compound  symmetry  case  functional  E_vac − E_VBM [eV]
Hg3Cd2Te5  Imm2  (100) surface plane, 4.6 Å film  HSE06 hybrid DFT  5.60
MgSnP  R-3m  (0001) surface, 9.1 Å film  r2SCAN meta-GGA  3.29
NiK2O2  I4/mmm  (110) surface plane, 5.5 Å film  r2SCAN+rVV10  4.27
TaSi2C3  I-4m2  (100) surface plane, 6.3 Å film  MS1  4.07